Calculated properties

According to r2SCAN, Cu₂Yb (P6₃/mmc, No. 194) has an energy of formation of -0.2 eV per atom.
According to r2SCAN, Ti4V3Ni5 (Amm2) has an energy of formation of -0.3 eV per atom.
According to r2SCAN, Rh₃Ru₅ (Pmm2, No. 25) has an energy of formation of 0.0 eV per atom.
At the r2SCAN level, Co₂Ir₂Rh (Cmmm, No. 65) shows an energy of formation of 0.0 eV per atom.